First-principles data

Task: estimate the HSE06 hybrid DFT result for CuAgZn2 (space group Fm-3m) (on the lattice of PdAgZn2).
Answer: electronic DOS in a window of about ±0.2 eV centered on the Fermi energy 0.218 states/eV per atom and mean Fermi speed 15.91 10⁵ m/s

Q: What does OFR2 give for niobium monoxide (space group P-6m2)?
A: The electronic DOS in a window of about ±0.2 eV centered on the Fermi energy is 0.509 states/eV per atom and the mean Fermi speed is 6.248 10⁵ m/s.

Task: estimate the SCAN+rVV10 result for α-Zr (space group P63/mmc) (+4.5% shear strain between [11-20] and [0001]).
Answer: electronic DOS in a window of about ±0.2 eV centered on the Fermi energy 0.944 states/eV per atom, mean Fermi speed 3.350 10⁵ m/s, strain energy Es 3.680 meV per atom and shear stress 1.210 GPa

Task: estimate the DFT-LDA result for D03 Fe3Ga.
Answer: electronic DOS in a window of about ±0.2 eV centered on the Fermi energy 0.948 states/eV per atom, mean Fermi speed 2.151 10⁵ m/s, spin polarization P close to the Fermi level -9.45 % and highest spin magnetic moment among all atomic sites 2.308 Bohr magnetons
In experiments on it, the ordered moment is 1.5 μB (for Fe, 298 K, site A).

Q: What does HSE06 hybrid DFT give for CrRh2 (space group P63/mmc)?
A: The electronic DOS in a window of about ±0.2 eV centered on the Fermi energy is 0.537 states/eV per atom, the Voigt–Reuss–Hill shear modulus is 158.1 GPa, the isotropic Young's modulus in the Voigt–Reuss–Hill (VRH) scheme is 399.1 GPa, the C11 is 579.5 GPa, the C12 is 183.2 GPa and the C13 is 120.7 GPa.

Task: estimate the N12 result for Au2Ga2P2SbAs (space group P2).
Answer: electronic DOS in a window of about ±0.2 eV centered on the Fermi energy 0.324 states/eV per atom

Task: estimate the DFT (PBEsol) result for MgMo2Au3 (space group P4/mmm) (on the lattice of MgMo2Rh3).
Answer: electronic DOS in a window of about ±0.2 eV centered on the Fermi energy 0.676 states/eV per atom, orientationally averaged unscreened plasma frequency 6.050 eV, in-plane Drude plasma frequency 6.971 eV, ωp ∥ c 3.555 eV, direction-averaged ρλ 8.314 10⁻¹⁶ Ω m² and basal-plane ρλ 6.345 10⁻¹⁶ Ω m²

Q: What does LAK give for Hf3VC4 (space group Pm-3m)?
A: The electronic DOS in a window of about ±0.2 eV centered on the Fermi energy is 0.291 states/eV per atom.

Q: What does r2SCAN meta-GGA give for NbAu3 (space group P63/mmc)?
A: The electronic DOS in a window of about ±0.2 eV centered on the Fermi energy is 0.912 states/eV per atom.

Task: estimate the DFT (PBEsol) result for Mo2Ag2Cu (space group I4mm) (+2.4% uniaxial strain along [001]).
Answer: electronic DOS in a window of about ±0.2 eV centered on the Fermi energy 0.696 states/eV per atom, strain energy Es 2.932 meV per atom and uniaxial tensile stress (negative in compression) 2.844 GPa

Q: What does optB88-vdW give for CsCdBi (space group P4/nmm)?
A: The electronic DOS in a window of about ±0.2 eV centered on the Fermi energy is 0.152 states/eV per atom.

Q: What does DFT (PBEsol) give for LaO (space group I-43m)?
A: The electronic DOS in a window of about ±0.2 eV centered on the Fermi energy is 0.740 states/eV per atom.

Task: estimate the DFT (PBEsol) result for CoNiCuSn2 (space group P3m1).
Answer: electronic DOS in a window of about ±0.2 eV centered on the Fermi energy 0.568 states/eV per atom, Voigt–Reuss–Hill shear modulus 59.90 GPa, isotropic Young's modulus in the Voigt–Reuss–Hill (VRH) scheme 157.4 GPa, C11 229.4 GPa, C12 122.0 GPa and C13 76.94 GPa

Q: What does DFT (PBEsol) give for CuAsS (space group P-3m1) (-2.4% biaxial strain in the (10-10) plane, other dimensions held)?
A: The electronic DOS in a window of about ±0.2 eV centered on the Fermi energy is 0.253 states/eV per atom, the strain energy Es is 13.04 meV per atom and the average in-plane stress (tensile positive) is -4.987 GPa.

Task: estimate the r2SCAN+D3(BJ) result for Ga3BN2P2 (space group P3m1) (on the lattice of Al3BN2P2).
Answer: electronic DOS in a window of about ±0.2 eV centered on the Fermi energy 0.044 states/eV per atom

Q: What does r2SCAN+rVV10 give for MnPt5 (space group Cmmm) (+2% biaxial strain in the (010) plane)?
A: The electronic DOS in a window of about ±0.2 eV centered on the Fermi energy is 0.818 states/eV per atom, the spin polarization P close to the Fermi level is 21.29 % and the highest spin magnetic moment among all atomic sites is 4.176 Bohr magnetons.